DFT results

r2SCAN+rVV10 gives CdZnSe2(0 1 0) surface in Pmn21 (top layer CdSe, then CdSe, from the bulk band edges) an ionization energy of 5.84 eV.